Computed values

r²SCAN gives the (101̄3) surface plane of hafnium titanium nitride (Hf₂Ti₃N₄) (P3̄m1) an E_surf of 1.7 J/m^2.
HSE predicts that CaZrGeO5 (P-1) has a calculated min. direct gap of 5.68 eV.
r²SCAN predicts that hafnium zirconium carbide (Hf₂ZrC₃) (P3̄m1) has a ρ_ph(300 K) along the best-conducting direction (r2SCAN) of 14.41 μΩ·cm, a ratio of the largest to the smallest principal resistivity calculated with r2SCAN of 1.01, a ρ_ph(77 K) from Ziman's formula with r2SCAN of 0.95 μΩ·cm, a phonon-limited temperature coefficient of resistivity α (r2SCAN, 300 K) of 0.509 % per K, a τ_Drude (300 K, r2SCAN) of 27.2 fs and a r2SCAN plasma frequency of 3.52 eV.
r²SCAN predicts that Ca₃MgPt₈ intermetallic (R3̄m) has a ρ of 12.73 g/cm3, a decomposition energy ΔE_d (compound minus competing phases) of 142 meV/atom, a cohesive energy E_c of 5.25 eV/atom and a DOS at E_F of 0.76 per eV per atom.
r2SCAN+rVV10 predicts that gallium bismuth arsenide (Ga₂BiAs) (I4̄2d) has a ΔE_f of -0.2 eV/atom.
r²SCAN gives hafnium zirconium tantalum nitride (Hf₂₇Zr₂₆TaN₅₄) (P1̄) a volume per atom of 12 A^3/atom.
r2SCAN+rVV10 predicts that Cu2ZnSiSe4 (Pmn21) has a volume per atom of 21 A^3/atom.
RPBE predicts that the (100) surface of HfZr4N (C2/c) has an E_ads of CO (RPBE) of -3.756 eV.
r²SCAN predicts that the (110) surface plane of BaPd₂Zn₂ intermetallic (Fddd) has an E_surf of 0.8 J/m^2.
r2SCAN+rVV10 predicts that Sr2Ca2As2O (I4/mmm) has a calculated VBM–CBM gap of 1.4 eV.
r2SCAN, against HSE06's band edges gives an interstitial O atom (Oᵢ) in ordered AlSb₀.₅P₀.₅ (I4̄2d) an acceptor level position above E_v of 0.76 eV and a depth ΔE of the deepest defect level from the closer of E_c and E_v of 0.86 eV.
r2SCAN, against HSE06's band edges predicts that a Bi monovacancy (VBi) in yttrium bismuth oxide (YBiO₃) (R3c) has a donor CTL below the CB minimum of 3.10 eV and an acceptor level position above E_v of 1.20 eV.
r²SCAN gives the (001) surface plane of indium chloride (InCl₃) (C2/m) an ionization energy of 8.5 eV.
r2SCAN with spin-orbit coupling predicts that 1T-ZrSe₂ has a proportion of Rashba-type spin texture at the CB edge calculated with r²SCAN of 0.00 % and a valence-band-edge valley splitting calculated with r²SCAN of 0.000 meV.
r²SCAN gives the (210) surface plane of palladium gallium germanide (Pd₄GaGe) (Pnma) a WF of 4.7 eV.
r²SCAN gives a neutral Al monovacancy (v(Al)) in aluminum vanadium oxide (Al₂VO₅) (C2/c) (Al-rich conditions) a formation enthalpy of 7.2 eV.
r2SCAN+U, with faces that a learned potential relaxed and DFT didn't gives kagome-staircase Ni₃V₂O₈ a formation energy of a 5 nm nanoparticle from MLIP-relaxed slabs (no DFT relaxation) of -1.796 eV/atom.
r²SCAN gives niobium nickel boride (NbNi₂B₂) (C2/m) a ρ of 7.76 g/cm3, a decomposition energy ΔE_d (compound minus competing phases) of 130 meV/atom, a cohesive energy E_c of 6.06 eV/atom and a DOS at E_F of 0.62 per eV per atom.
r²SCAN gives thallium niobium selenide (Tl₂Nb₃Se₆) (R32) a shear modulus G of 30 GPa and a Young's modulus (Y) of 76 GPa.
G₀W₀@r2SCAN (with r2SCAN's spin-orbit coupling added) predicts that ordered Cd₀.₂₅Zn₀.₇₅Te (P4̄3m) has a calculated direct QP gap (G₀W₀+SOC) of 2.01 eV and a calculated G₀W₀+SOC gap difference E_g(direct) − E_g(fundamental) of 0.00 eV.
r2SCAN+rVV10 predicts that the (101̄4) surface plane of Bi₂SbTe (R3̄m) has an E_surf of 0.4 J/m^2.
HSE predicts that Ba₆SrZr(BO₃)₆ (R3̄) has a calculated VBM–CBM gap of 5.9 eV.
r2SCANh gives ordered AgIn₀.₇₅Ga₀.₂₅Se₂O₈ (C2/m) a magnetization M of 0.0 μB/atom.
HSE gives Sr₂MnSi₂O₇ (P4̄2₁m) a calculated min. direct gap of 4.32 eV.